Calculated properties

* Fe3Pd5 (110) surface in Cmmm, no. 65: DFT (r2SCAN) surface formation energy 1.83 J m⁻²
* FeAl15Sn8O32 in P1, no. 1: HSEsol density 4.13 g/cm3, formation energy ΔEcp relative to the most competing phases 125 meV per atom